Calculated properties

- ordered KMg0.5Cd0.5P (P-4m2), constrained to the K2MgCdAs2 lattice: hybrid DFT (HSE06) calculated band gap 1.5 eV
- CaZrGeO5 (C2/c), under biaxial strain of +0.8% in the (001) plane: hybrid DFT (HSE06) calculated band gap 5.6 eV
- InGa5N6 (P3m1): DFT (r2SCAN) calculated band gap 1.2 eV
- MgMnC2O6 (R-3), under biaxial strain of -0.5% in the (10-10) plane: hybrid DFT (HSE06) calculated band gap 5.5 eV
- La2NSeF (C2/m): HSE12 calculated band gap 3.3 eV
- Sc3Sb2S (P-3m1): HISS calculated band gap 0.0 eV
- RbAlO2 (I-42d): DFT-PBEsol calculated band gap 3.9 eV
- SrRuTeO6 (P312): HSEsol calculated band gap 1.8 eV